DFT results

[HSE06] PtNiSi (P4/nmm, tetragonal), point defect Ge_{Si}, sublattice concentration 1/8: substitutional energy = 0.83 eV